We ran PBE+U on Fe2Eu3C6 (P63/m, hexagonal) and found that its largest spin moment on one atom is 6.690 μB.
We ran GGA-PBEsol on HfVS4 (I-4, tetragonal) (opposite spins on successive (001) layers) and found that its largest spin moment on one atom is 0.805 μB and its energy relative to the ferromagnetic start is 9.35 meV per V atom.
We ran GGA-PBEsol on Zr2Pr2O5S2 (I4/mmm, tetragonal) and found that its largest spin moment on one atom is 1.901 μB.
When Sr2CuSO6 (I4/m) is calculated with GGA-PBEsol, the largest spin moment on one atom is 0.528 μB.